First-principles data

niobium molybdenum oxide NbMo2O6 (P42/mnm), (100) in-plane biaxial strain of +1.5% by PBEsol+DMFT -> calculated energy band gap 0.00 eV
scandium tantalum cobalt silicide ScTaCoSi2 (C2/m) by GGA-PBEsol -> calculated energy band gap 0.00 eV
Cr (Im-3m), +1% biaxial strain in the (001) plane, other dimensions held by r²SCAN -> calculated energy band gap 0.00 eV [expt.: unstrained Cr (bcc, Im-3m): band gap = 0 eV (a metal, no gap)]
manganese titanium chloride MnTiCl6 (R-3) by LDA -> calculated energy band gap 0.95 eV